DFT results

| formula | functional | remark | result |
|---|---|---|---|
| amorphous indium gallium oxide (1:5 In:Ga) with one O replaced by N | r²SCAN | a learned potential made the glass; not checked against measurements, and a related check on crystals missed; the sites that gave a value needn't be typical | intersite standard deviation of the energy change on filling the oxygen vacancy (per ½N2 consumed, vacant site charge +2, filled site charge -1, εF at the CBM) 1.08 eV |
| amorphous indium zinc oxide (1:1 In:Zn) with one O replaced by F | HSE06 (relaxed in HSE06) | a learned potential made the glass; not checked against measurements | intersite standard deviation of the energy change on filling the oxygen vacancy (per ½F2 consumed, vacant site charge +2, filled site charge +1, εF at the CBM) 0.37 eV |
| chlorine-on-oxygen substitutional defect in amorphous indium-gallium-zinc oxide (In:Ga:Zn molar ratio of 4:2:3) | DD-PBE0 | a learned potential made the glass; not checked against measurements | intersite standard deviation of the energy change on filling the oxygen vacancy (per ½Cl2 consumed, vacant site charge +2, filled site charge +1, εF at the CBM) 0.52 eV |